Task: estimate the GGA-PBEsol result for the (11-20) surface of La2O2Se (P-3m1) (6.1 Å film).
Answer: ionization potential (IP) 4.0 eV

Task: estimate the GGA-PBE result for LuNbO4 (lutetium orthoniobate) (P21, No. 4).
Answer: Hill shear modulus 76.43 GPa, VRH Young's modulus 197.3 GPa, Poisson's ratio (Hill) 0.290, speed of sound (longitudinal, polycrystalline) 5.811 km/s and aggregate shear-wave velocity VS 3.158 km/s